First-principles data

BaHfSb2O8 [C2/m], on the lattice of BaHfAs2O8 by G0W0+BSE => binding energy of the lowest direct exciton 1.048 eV, energy of the lowest bright exciton 3.655 eV, refractive index at 589 nm with excitons 1.901
GeF4 [I-43m], at 2 GPa by HSE06+BSE => binding energy of the lowest direct exciton 3.070 eV, energy of the lowest bright exciton 5.793 eV, refractive index at 589 nm with excitons 1.464
NH4Br [Imm2] by HSE06+BSE => binding energy of the lowest direct exciton 0.831 eV
fluorite CaF2 by HSE06+BSE => binding energy of the lowest direct exciton 1.223 eV, refractive index at 589 nm with excitons 1.530 [experiment: exciton binding energy = 1 eV (single crystal, from exciton peak to conduction band bottom, spectra accuracy about 0.6 eV, X-ray emission/quantum yield spectra), refractive index = 1.4 (at 4000 nm)]
K2BaMo2O8 [R-3m] by G0W0+BSE => binding energy of the lowest direct exciton 2.698 eV, energy of the lowest bright exciton 4.569 eV, refractive index at 589 nm with excitons 1.772
La2ScInO6 [R-3], on the lattice of La2AlInO6 by HSE06+BSE (remark: doubtful) => binding energy of the lowest direct exciton 0.596 eV, energy of the lowest bright exciton 5.659 eV, refractive index at 589 nm with excitons 2.108
CsTlCaBrI3 [Imm2] by HSE06+BSE => binding energy of the lowest direct exciton 0.831 eV, energy of the lowest bright exciton 3.409 eV, refractive index at 589 nm with excitons 2.216
AlTaO4 [Cmmm] by HSE06+BSE => binding energy of the lowest direct exciton 0.614 eV, refractive index at 589 nm with excitons 2.143
SrScF5 [P-1] by G0W0+BSE => binding energy of the lowest direct exciton 2.130 eV, energy of the lowest bright exciton 9.268 eV, refractive index at 589 nm with excitons 1.442
NaLiSeO4 [I-4] by HSE06+BSE => binding energy of the lowest direct exciton 3.007 eV, energy of the lowest bright exciton 4.856 eV, refractive index at 589 nm with excitons 1.621
RbYSe2 [R-3m], on the lattice of RbScSe2 by HSE06+BSE => binding energy of the lowest direct exciton 0.362 eV, energy of the lowest bright exciton 2.886 eV, refractive index at 589 nm with excitons 2.701
CuGaC4N4 [P-43m], +1.5% uniaxial strain along [111], other dimensions held by HSE06+BSE => binding energy of the lowest direct exciton 1.720 eV, energy of the lowest bright exciton 3.114 eV, refractive index at 589 nm with excitons 1.882
MgCN2 [P63/mmc], -3.6% uniaxial strain along [1-100], other dimensions held by HSE06+BSE => binding energy of the lowest direct exciton 1.177 eV, refractive index at 589 nm with excitons 1.936
GaAlB3N5 [R3m] by HSE06+BSE => binding energy of the lowest direct exciton 0.491 eV, energy of the lowest bright exciton 4.140 eV, refractive index at 589 nm with excitons 2.185
InPS2Se2 [C2] by HSE06+BSE => binding energy of the lowest direct exciton 0.371 eV, refractive index at 589 nm with excitons 2.764
BaSiF6 [Fm-3m], +3% biaxial strain in the (001) plane by HSE06+BSE => binding energy of the lowest direct exciton 2.132 eV, refractive index at 589 nm with excitons 1.371
SiO2 [P6322], +2.4% uniaxial strain along [0001], other dimensions held by HSE06+BSE => binding energy of the lowest direct exciton 1.354 eV, refractive index at 589 nm with excitons 1.504 [experiment: unstrained SiO2 (quartz): refractive index = 1.544 (at 589 nm, single tabulated index); unstrained SiO2 (α-quartz, P3121): exciton binding energy = 0.6 eV (single crystal, approximate, absorption edge minus first exciton peak)]
BaSrScNbO6 [Cm], -0.5% biaxial strain in the (001) plane by G0W0+BSE => binding energy of the lowest direct exciton 0.559 eV, refractive index at 589 nm with excitons 2.226
ZnTiF6 [Fm-3m], +1.5% biaxial strain in the (001) plane by HSE06+BSE => binding energy of the lowest direct exciton 2.808 eV, energy of the lowest bright exciton 4.591 eV, refractive index at 589 nm with excitons 1.605
KMgZnBO3Cl2 [R3] by HSE06+BSE => binding energy of the lowest direct exciton 1.337 eV, energy of the lowest bright exciton 5.063 eV, refractive index at 589 nm with excitons 1.633
BaCN2 [R-3m], -0.5% biaxial strain in the (0001) plane by G0W0+BSE => binding energy of the lowest direct exciton 1.174 eV, energy of the lowest bright exciton 4.636 eV, refractive index at 589 nm with excitons 1.881
KLu2F7 [Cmmm] by HSE06+BSE (remark: doubtful) => binding energy of the lowest direct exciton 3.686 eV, energy of the lowest bright exciton 5.492 eV, refractive index at 589 nm with excitons 1.538
ScCa2BiO6 [R3] by G0W0+BSE => binding energy of the lowest direct exciton 0.918 eV, energy of the lowest bright exciton 3.875 eV, refractive index at 589 nm with excitons 2.089
Cs2SrF4 [I4/mmm], at 4 GPa by HSE06+BSE => binding energy of the lowest direct exciton 1.267 eV, energy of the lowest bright exciton 6.755 eV, refractive index at 589 nm with excitons 1.609
LaCN2F [P21/m] by HSE06+BSE (remark: doubtful) => binding energy of the lowest direct exciton 0.585 eV, energy of the lowest bright exciton 3.982 eV, refractive index at 589 nm with excitons 2.154
Ca2Ti3O8 [C2/m], at 15 GPa by HSE06+BSE => binding energy of the lowest direct exciton 0.902 eV, energy of the lowest bright exciton 3.872 eV, refractive index at 589 nm with excitons 2.244
SrTiO3 [R-3] by HSE06+BSE => binding energy of the lowest direct exciton 1.045 eV, energy of the lowest bright exciton 4.422 eV, refractive index at 589 nm with excitons 2.183 [experiment: SrTiO3 (Pm-3m): refractive index = 2.409 (single crystal, at 589 nm)]
TlPF6 [R-3m], +0.8% biaxial strain in the (0001) plane by HSE06+BSE => binding energy of the lowest direct exciton 1.510 eV, energy of the lowest bright exciton 6.103 eV, refractive index at 589 nm with excitons 1.647
Y2CN2O2 [P63/mmc] by HSE06+BSE => binding energy of the lowest direct exciton 0.728 eV, refractive index at 589 nm with excitons 2.051
NaRbO2 [Imm2] by HSE06+BSE => binding energy of the lowest direct exciton 2.136 eV
Ca2NCl [P63/mmc] by G0W0+BSE => binding energy of the lowest direct exciton 0.721 eV, energy of the lowest bright exciton 3.175 eV, refractive index at 589 nm with excitons 2.226
CsAuO2 [C2/m] by HSE06+BSE => binding energy of the lowest direct exciton 1.738 eV